First-principles data

With r2SCAN+U, we obtain for Ba3ZnW2O9 (space group C2) a me* of 1.70 m₀.